First-principles data

| compound | symmetry | system | theory | cathodic limit vs. Li [V] | gravimetric lithium storage capacity in the initial reduction step [mAh/g] |
|---|---|---|---|---|---|
| TiP₂ | Pnma | metal: Li | r2SCAN | 1.47 | 67 |
| UTi2O6 | C2/m | metal: Li | r2SCAN | 1.63 | 62 |
| Ba₂CuPdO₄ | P2₁/m | metal: Li | r2SCAN | 2.51 | 21 |
| Ti₃NH₄ | R3̄m | metal: Li | r2SCAN | 0.46 | 166 |